Calculated properties

[RPBE on r²SCAN geometries] AlNi (space group Pm-3m), vacancy-mediated migration of bismuth, starting from an Bi_Ni–V_Ni pair, whose minimum-energy arrangement puts Bi on the Al sublattice (remark: not checked against measurements; an upper bound; activation energies built on it missed their lab check): 3D migration barrier = 2.25 eV, energy of the highest solute–vacancy exchange transition state above the lowest-energy solute–vacancy pair = 0.99 eV